According to WC, AuV in Pm-3m (remark: doubtful: it includes the strain energy of another functional's geometry) has an energy difference ΔE with respect to the P21/m phase of 175.2 meV per atom. According to LDA (VWN), CaS2Sn in P4/mmm (remark: doubtful: it includes the strain energy of another functional's geometry) has an energy difference ΔE with respect to the P21/m phase of -21.27 meV per atom. At the r²SCAN+D3(BJ) level, AlBrS in C2/m shows an energy difference ΔE with respect to the P21/m phase of -8.57 meV per atom. At the DFT-LDA level, As2CoRh in Pmn21 (remark: doubtful: it includes the strain energy of another functional's geometry) shows an energy difference ΔE with respect to the P21/m phase of 32.90 meV per atom. According to PET-OMAD-S (machine-learned potential), Cl2HK in R-3m (remark: doubtful: it includes the strain energy of another functional's geometry) has an energy difference ΔE with respect to the P21/m phase of -26.56 meV per atom.